Simulation summary

We ran r2SCAN on HSE06 geometries on an interstitial sodium atom in α-quartz silica (charge 0, spin 1/2, about C1 symmetry, nucleus: O with 2 Si at 1.59 to 1.69 Å, 1.69 Å from the atom with the most spin) (remark: this charge is never the stable one) and found that its ¹⁷O quadrupole coupling constant is -4.07 MHz and its Voronoi spin population of the atom is 0.116 electrons.
We ran r2SCAN on HSE06 geometries on an interstitial ruthenium atom in monoclinic hafnium oxide (charge +3, spin 1/2, about Ci symmetry, nucleus: O with 3 Hf at 2.06 to 2.08 Å, 3.7 Å from the atom with the most spin, mean of 2 alike) and found that its ¹⁷O quadrupole coupling constant is -0.64 MHz and its Voronoi spin population of the atom is 0.004 electrons.